formula  symmetry  case  method  remark  result
HfO2:Be (Pca2₁, 3.12% cation-site substitution, 1.56% of O sites vacant for charge balance)  -  film orientation (001), biaxial strain -2%, one Hf31BeO63 SQS, switching path: uniform, via tetragonal  r2SCAN+rVV10  this method missed its lab check; the tetragonal structure is distorted; real films switch at far lower fields  intrinsic coercive field from the path's steepest slope (forward) 15.9 MV/cm; intrinsic coercive field from the path's steepest slope (backward) 13.8 MV/cm
cristobalite-like GeSe2  I-42d  interstitial Ta  r2SCAN+rVV10  the spin is unsure; a lower state may be missing  local moment on the Ta atom (charge +2, in its PAW sphere) 0.59 μB; local moment on the Ta atom (charge 0, in its PAW sphere) 0.55 μB; local moment on the Ta atom (charge -2, in its PAW sphere) 0.53 μB
HfO2:Mg (6.25 cat%) in the monoclinic P21/c phase with compensating V_O on 3.12% of sites  -  epitaxially strained to the (111) plane of the polar phase at -2% biaxial strain, in its own lowest-energy orientation, single Hf30Mg2O62 SQS  r2SCAN+rVV10  the monoclinic phase is strongly distorted  density 9.810 g/cm³; effective polar phonon frequency 309 cm-1
(B, Lu)-codoped w-AlN with B on 16.7% and Lu on 16.7% of cation sites  -  zero external stress, single Al32B8Lu8N48 SQS cell, concerted ferroelectric switching via layered hexagonal geometry  HSE06 on r2SCAN+rVV10 geometries  not checked against measurements  switching barrier 256.0 meV per formula unit